First-principles data

Formula	Symmetry	System	Method	Result
NbOCl2Br	C2/m	-	r²SCAN+D3(BJ)	lowest zone-center optical phonon frequency (negative if imaginary) -131.5 cm-1
KBaSeBr	P4/mmm	-	r2SCAN	lowest zone-center optical phonon frequency (negative if imaginary) 47.90 cm-1; directionally averaged lattice thermal conductivity κL at 300 K 4.181 W/m·K; κph(300 K) perpendicular to the c axis 4.405 W/m·K; κL along the c axis at 300 K 3.734 W/m·K; mean κ_lat of the monoisotopic crystal at T = 300 K 4.241 W/m·K
iodine bromide	P21/c	under 2 GPa	rVV10	lowest zone-center optical phonon frequency (negative if imaginary) 25.74 cm-1
FrRbAg2Te2	P-3m1	under 3 GPa	PET-MAD-S 1.6+D3(BJ) (machine-learned potential)	lowest zone-center optical phonon frequency (negative if imaginary) 38.87 cm-1